Crystal & System & Theory & Remark & Initial-state O 1s binding-energy shift (relative to its element's mean in the defect-free film) [eV] & Initial-state O 1s binding-energy shift (relative to the same atom without the defect) [eV] \\
\hline
amorphous form of InGaZnO$_{4}$ & O atom (bonded to 2 In and 1 Ga; 3.93 Å from the defect) at an O vacancy holding one H (charge -1; as H on metal; the missing O was bonded to 1 Ga and 2 Zn; nearest metals Zn at 1.9 Å, Ga at 2.0 Å, Zn at 2.1 Å, Ga at 2.6 Å and Zn at 2.9 Å) & r2SCAN & not checked against measurements; a learned potential made the glass; metals trap two of the electrons, and in HSE06 such forms are almost never as stable as charge +1; includes a lasting rearrangement of the glass; without the cell's charged background, about 0.2 eV higher per unit of positive charge; with the core hole its sign may differ & -0.29 & 0.09 \\
amorphous In-Ga-Zn oxide (In:Ga:Zn = 4:1:1) & O atom (bonded to 1 In, 1 Ga and 2 Zn; 3.80 Å from the defect) at an O vacancy holding one H (charge +1; as H on metal; the missing O was bonded to 2 In, 1 Ga and 1 Zn; nearest metals In at 2.1 Å, Ga at 2.1 Å, In at 2.2 Å, Zn at 2.4 Å and Zn at 3.4 Å) & r2SCAN & not checked against measurements; a learned potential made the glass; without the cell's charged background, about 0.2 eV higher per unit of positive charge; with the core hole its sign may differ & -0.05 & 0.07 \\